cubic ordered In0.75Ga1.25O3 (space group Ia-3d), native oxygen interstitial | the study of a defect (r²SCAN, against HSE06's band edges) | defect formation energy at mid-gap under the most favorable growth conditions: 3.05 eV | energy to form the interstitial from its elemental reservoir at a mid-gap Fermi level: 1.95 eV
tetragonal ordered Mg0.25Hg0.25Zn0.5Se (space group I-42m) | HSE06 hybrid DFT | calculated minimum direct band gap: 1.93 eV
In3VO6 (space group R-3) | r²SCAN+U (remark: the magnetic order is undecided) | magnetic moment per atom: 0.20 Bohr magnetons per atom
trigonal BaAl2Si2(10-12) (space group P-3m1) | r2SCAN meta-GGA | surface formation energy: 0.72 J/m^2
orthorhombic Sc3Fe2Si3 (space group Cmcm) | r2SCAN meta-GGA | volumetric mass density: 4.29 g cm⁻³ | ΔE vs. competing phases: 4 meV atom⁻¹ | atomization energy per atom: 5.10 eV/atom | DOS at the Fermi level: 0.35 per eV per atom
triclinic MgC20N2F28 (space group P-1), substitutional sodium impurity at the magnesium site | the study of a defect (r²SCAN+rVV10, along one configuration coordinate) | defect emission linewidth (FWHM) at T = 300 K: 0.45 eV | HR factor of the defect: 3.7
orthorhombic La3Ni3Al (space group Cmcm) | r²SCAN+rVV10 | bulk elastic modulus: 71 GPa
tetragonal TaNi7P2 (space group I4/mmm) | r2SCAN meta-GGA | shear modulus μ: 68 GPa | elastic modulus: 183 GPa
L11 PdPt(02-21) | r2SCAN meta-GGA | surface formation energy: 1.81 J/m^2
orthorhombic HfPtGe (space group Pnma) | DFT (PBEsol) | volumetric mass density: 14.95 g cm⁻³ | ΔE vs. competing phases: 21 meV atom⁻¹ | DOS at the Fermi level: 0.07 per eV per atom
hexagonal Al4Ti12N7 (space group P6_3mc), spin polarization neglected | r2SCAN meta-GGA | volumetric mass density: 4.56 g cm⁻³ | atomization energy per atom: 5.93 eV/atom | DOS at the Fermi level: 0.397 per eV per atom
TiCr2 (space group Fd-3m), dilute Ga solute | r2SCAN meta-GGA | E_sol(Ga): -0.25 eV | enthalpy of dissolution per Ga atom at saturation: 1.13 eV | Ga impurity relaxation volume Ω_rel: 3.2 Å³
orthorhombic tricopper arsenide (space group Pmmn) | r2SCAN meta-GGA | magnetic moment per atom: 0.00 Bohr magnetons per atom
orthorhombic Zr3Mn4Ge4 (space group Immm) | r2SCAN meta-GGA | heat of formation: -0.57 eV/atom
triclinic lead oxalate (space group P-1) | r²SCAN+rVV10 | magnetic moment per atom: 0.00 Bohr magnetons per atom
monoclinic Sc2Ti2O7 (space group C2/m), substitutional rhodium impurity at the titanium site | the study of a defect (r²SCAN, against HSE06's band edges) | defect formation energy at mid-gap under the most favorable growth conditions: 2.05 eV | defect formation energy E_f (most stable site, EF at mid-gap, growth conditions favoring the defect): 2.05 eV
La3MgBi5 (space group P63/mcm) | DFT (PBEsol) | volumetric mass density: 9.30 g cm⁻³ | ΔE vs. competing phases: 10 meV atom⁻¹ | DOS at the Fermi level: 0.58 per eV per atom
orthorhombic La5As4Se (space group Immm) | r²SCAN+rVV10 | shear modulus μ: 44 GPa | elastic modulus: 110 GPa
CsTbCdTe3 (space group Cmcm) | HSE06+D3 (remark: 4f levels left out) | calculated energy gap: 2.03 eV
BaRh2In5 (space group Immm) | r2SCAN meta-GGA | atomic volume: 24.2 Å^3/atom
tetragonal GaPb4 (space group I4/m) | r2SCAN meta-GGA | atomic volume: 29.0 Å^3/atom
orthorhombic BaLaCuS3(0 1 2) (space group Pnma) | r2SCAN meta-GGA | surface formation energy: 0.60 J/m^2
monoclinic diindium pentatelluride (space group C2/m), light: sun, lifetime: 1, gap: HSE06, bands: semilocal | HSE06, with r²SCAN's spin-orbit correction | calculated band gap Eg in the photovoltaic cell: 1.09 eV
monoclinic Zn3Ta2O8 (space group C2/c) | r²SCAN+rVV10 | shear modulus μ: 44 GPa | elastic modulus: 120 GPa
orthorhombic Ca2Zn5Si (space group Cmcm) | r2SCAN meta-GGA | atomic volume: 18.9 Å^3/atom
SrZrTeO6 (space group P312), (0001) surface | r2SCAN meta-GGA | ionisation energy: 5.23 eV
monoclinic Cs2Rh3S6(0 0 1) (space group C2/m) | the study of adsorption in BEEF-vdW (on RPBE's structures) | BEEF-vdW error estimate for E_ads(H): 0.10 eV | BEEF-vdW error estimate for E_ads(S): 0.10 eV | BEEF-vdW ensemble uncertainty in the adsorption energy difference between H and S: 0.08 eV
monoclinic Ag3AuCd(0 1 0) (space group P2_1/m) | r2SCAN meta-GGA | surface formation energy: 0.86 J/m^2
cubic KU2O6 (space group Fm-3m) | r2SCAN meta-GGA (remark: the magnetic order is undecided) | magnetic moment per atom: 0.11 Bohr magnetons per atom
rhombohedral Ba6SrZr(BO3)6 (space group R-3) | HSE06 hybrid DFT | calculated minimum direct band gap: 5.96 eV
triclinic Nb2SiTe4 (space group P-1) | r²SCAN+D4 | atomic volume: 26.1 Å^3/atom
stannite-type Cu2HgSiTe4 | r2SCAN meta-GGA | heat of formation: -0.15 eV/atom